Computed values

revPBE gives InGa<sub>4</sub>AlN<sub>6</sub> [P3m1, no. 156] (-3% [0001] uniaxial strain, lateral dimensions fixed) a hole effective mass (harmonic mean over directions) of 0.704 m₀.
Measurements on unstrained BiOI (P4/nmm) find a band gap of 1.76 eV. PBE+D3(BJ) predicts that tetragonal BiOI [P4/nmm] (+1.6% biaxial strain in the (001) plane, other dimensions held) has a calculated E<sub>g</sub> of 1.46 eV.
PW91 gives an isolated sheet of InSbSeTe<sub>2</sub> (+6% in-plane biaxial strain) an electron effective mass of 0.15 m₀.
PET-OMat-S (machine-learned potential) gives a sheet of SnS2 (+1.5% biaxial strain in its plane) a strain-induced change in total energy of 4.583 meV per atom and an average in-plane stress σ<sub>2D</sub> (+ tensile, − compressive) of 1.191 N/m.